Computed values

BEEF-vdW gives Au$_3$Ge in Pmmn a density of states within about 0.4 eV of the Fermi energy of 0.271 states/eV per atom.

LDA (VWN) gives D019 WIr3 in P63/mmc (remark: doubtful) a density of states within about 0.2 eV of the Fermi energy of 0.606 states/eV per atom.

EV93 gives Cd$_4$MgHgBe$_2$Te$_8$ in Imm2 (shear strain of +3.6% between the [001] and [010] directions) a calculated direct gap E$_g$,dir of 1.299 eV.

LDA gives Sr$_2$AuCuP$_2$ in P$\bar{6}$m2 (in the Sr$_2$NiCuP$_2$ lattice) a density of states within about 0.2 eV of the Fermi energy of 0.293 states/eV per atom.

PBEsol gives Nb$_5$Te$_4$ in I4/m (shear strain of +1.12% between the [001] and [100] directions) a calculated band gap E$_g$ of 0.0 eV.

MACE-MPA-0 (machine-learned potential) gives Sc$_2$PdGa$_2$ in Amm2 a lowest ω$_{opt}$(Γ) (< 0 if imaginary) of 83.69 cm-1.

HSE06 predicts that Na$_6$H$_4$ClF in C2/m has a formation energy per atom of -0.9 eV/atom.

PBEsol predicts that Zn$_2$Sb$_2$O$_7$ in C2/m (+2.4% [001] uniaxial strain, lateral dimensions fixed) has an electron effective mass of 0.26 mₑ.